Calculated properties

Compound	Functional	Remark	Helper-assisted transition-state energy on nitride [eV]	Transition state energy on oxide with the additive [eV]
HF + CF₃COOH (T = 175 °C, p = 3000 Pa)	B3LYP-D3(BJ)	the pressure is the additive's, beside 1,000 Pa of HF	-0.45	0.26